Calculated properties

1. Mg2ZnInGa (P21/m): DFT (r2SCAN) average Bader volume of Mg 7.8 Å^3, average Bader volume of Zn 23.1 Å^3, average Bader volume of In 37.0 Å^3, average Bader volume of Ga 27.3 Å^3
2. Cs3Sb2Br3Cl6 (P-3m1): r2SCAN+rVV10 average Bader volume of Cs 39.7 Å^3, average Bader volume of Sb 18.7 Å^3, average Bader volume of Br 37.1 Å^3, average Bader volume of Cl 35.1 Å^3